Simulation summary

the (10-10) Sc2RhGa3 surface in No. 194 (13.6 Å slab) was studied in r2SCAN+rVV10, where its density of states within about 0.2 eV of the Fermi energy equals 0.497 states/eV per atom.

the (010) RuSn4 surface in No. 68 (11.8 Å slab) was studied in HSE06, where its density of states within about 0.2 eV of the Fermi energy equals 0.551 states/eV per atom.

the (110) Hf5Se4 surface in No. 87 (14.6 Å slab) was studied in HSE06, where its density of states within about 0.2 eV of the Fermi energy equals 0.391 states/eV per atom.

ordered Hf0.5Zr0.5Zn2 in No. 71 was studied in HSE06, where its density of states within about 0.2 eV of the Fermi energy equals 0.480 states/eV per atom.

the (101) HfZr4Zn surface in No. 123 (12.2 Å slab) was studied in r2SCAN, where its density of states within about 0.2 eV of the Fermi energy equals 1.261 states/eV per atom.

Within r2SCAN, the (101) Y2Pd2Al surface in No. 127 (11.7 Å slab) is found to have a density of states within about 0.2 eV of the Fermi energy of 0.614 states/eV per atom.

the (100) CaTi2Ga4 surface in No. 139 (6.8 Å slab) was studied in r2SCAN, where its density of states within about 0.2 eV of the Fermi energy equals 0.727 states/eV per atom.

Sc5RhIn4 in No. 123 was studied in PBEsol (remark: doubtful), where its density of states within about 0.2 eV of the Fermi energy equals 0.602 states/eV per atom and its spin polarization near E_F equals 7.86 %.

Within r2SCAN, the (11-20) BaInTeO6 surface in No. 149 (8.2 Å slab) is found to have a density of states within about 0.2 eV of the Fermi energy of 1.026 states/eV per atom.

Within vdW-DF-cx, the (10-10) surface of La3IrNi2Zn3 in P-62m (12.3 Å film) is found to have a density of states within about 0.2 eV of the Fermi energy of 0.715 states/eV per atom.

the (110) ZrAg4 surface in No. 87 (9.2 Å slab) was studied in v2-sregTM, where its density of states within about 0.2 eV of the Fermi energy equals 0.615 states/eV per atom.

Within r2SCAN+SOC, a two-dimensional crystal of TaMoS3Te in No. 10 (1 ML) is found to have a density of states within about 0.2 eV of the Fermi energy of 0.496 states/eV per atom.

ScGe2 (scandium digermanide) in No. 63 was studied in PBEsol, where its density of states within about 0.2 eV of the Fermi energy equals 0.381 states/eV per atom.

MgZr2N in R3m was studied in r2SCAN, where its density of states within about 0.2 eV of the Fermi energy equals 0.569 states/eV per atom and its mean Fermi velocity ⟨v_F⟩ equals 3.623 10⁵ m/s.

Within r2SCAN+rVV10, Ti2V2Mn in No. 139 is found to have a density of states within about 0.2 eV of the Fermi energy of 1.043 states/eV per atom.

the (100) PdAg3 surface in No. 59 (7.0 Å slab) was studied in BLYP (remark: doubtful), where its density of states within about 0.2 eV of the Fermi energy equals 0.343 states/eV per atom.

Within mBEEF, BaZnSn2 in No. 63 is found to have a density of states within about 0.2 eV of the Fermi energy of 0.283 states/eV per atom.

the (100) MgLaPd2Zn surface in No. 119 (4.0 Å slab) was studied in HSE06 (remark: doubtful), where its density of states within about 0.2 eV of the Fermi energy equals 0.377 states/eV per atom.

Within r2SCAN, the (10-11) surface of GaSb (gallium antimonide) in No. 166 (11.1 Å slab) is found to have a density of states within about 0.2 eV of the Fermi energy of 0.406 states/eV per atom.

The (010) surface of YbPtGe in Pnma (8.7 Å film) was studied in SCAN+rVV10 (remark: doubtful), where its density of states within about 0.2 eV of the Fermi energy equals 0.430 states/eV per atom.

Within r2SCAN+SOC, the (110) TiMo3 surface in No. 225 (8.8 Å slab) is found to have a density of states within about 0.2 eV of the Fermi energy of 0.931 states/eV per atom.

Within r2SCAN, HfAuAl in No. 194 is found to have a density of states within about 0.2 eV of the Fermi energy of 0.615 states/eV per atom.

the (11-20) AuIn4Sb surface in No. 166 (6.9 Å slab) was studied in r2SCAN+SOC, where its density of states within about 0.2 eV of the Fermi energy equals 0.425 states/eV per atom.

Within HSEsol, the (100) WFe2Ni surface in No. 119 (7.2 Å slab) is found to have a density of states within about 0.2 eV of the Fermi energy of 0.340 states/eV per atom, a spin polarization near E_F of -37.94 % and a largest single-site spin moment (m_max) of 3.344 Bohr magnetons.